DFT results

Crystal; Symmetry; System; Method; Remark; Principal component of A(¹⁷O) with the smallest absolute value [MHz]; ¹⁷O principal hyperfine coupling constant (middle by magnitude) [MHz]; Principal component of A(¹⁷O) with the largest absolute value [MHz]; A_iso^core(¹⁷O) [MHz]
rutile titanium dioxide; -; point defect Ni_{Ti}, charge -1, spin 1/2, about C2h symmetry, nucleus: O with 2 Ti at 1.87 to 2.02 Å and 1 Ni at 1.91 Å, 1.91 Å from the atom with the most spin, mean of 4 alike; HSE06; -; -0.65; -12.5; -12.6; -4.96
monoclinic hafnium oxide; No. 14; Ba_{Hf}-Ta_{Hf} pair, charge -2, spin 1/2, about C1 symmetry, nucleus: O with 1 Hf at 1.99 Å, 1 Ta at 1.99 Å and 1 Ba at 2.55 Å, 1.99 Å from the atom with the most spin; HSE06; -; -2.42; 8.68; 10.1; 0.83
monoclinic gallium oxide; -; Ca_{Ga}-Ga_{i} pair, charge +1, spin 1/2, on the Ga site with 6 O at a mean 2.00 Å, about C1 symmetry, nucleus: O with 3 Ga at 1.84 to 1.94 Å, 2.91 Å from the atom with the most spin; HSE06; this charge is never the stable one; -76.0; -76.1; -117; 9.87
rutile SnO2; P42/mnm; Zn on Sn's site next to Zn on Sn's site, charge -3, spin 1/2, about Cs symmetry, nucleus: O with 1 Sn at 2.10 Å and 2 Zn at 2.15 to 2.21 Å, with the most spin; HSE06; -; 85.9; 89.1; -319; 117
HfSiO4 (hafnium silicate); No. 141; F_{O}-Vac_{Hf} pair, charge 0, spin 1/2, about C1 symmetry, nucleus: O with 1 Si at 1.69 Å and 1 Hf at 2.39 Å, with the most spin; HSE06; this charge is never the stable one; 89.9; 93.2; -303; 111
sapphire (alumina); -; Mg_{Al}-Zr_{Al} pair, charge +1, spin 1/2, about C1 symmetry, nucleus: O with 3 Al at 1.86 to 1.95 Å and 1 Mg at 2.10 Å, 2.71 Å from the atom with the most spin; HSE06; -; 1.03; 1.08; -10.7; 3.02
quartz (silica); No. 154; point defect Cd_{Si}, charge +1, spin 3/2, about C1 symmetry, nucleus: O with 1 Si at 1.67 Å and 1 Cd at 2.36 Å, 2.78 Å from the atom with the most spin, mean of 2 alike; HSE06; a lower, rearranged state exists; 27.4; 27.8; -104; 36.7
rutile germanium dioxide; No. 136; point defect Sc_{Ge}, charge 0, spin 1/2, about Cs symmetry, nucleus: O with 2 Ge at 1.95 to 1.97 Å and 1 Sc at 2.16 Å, with the most spin; HSE06; -; 66.5; 69.1; -290; 102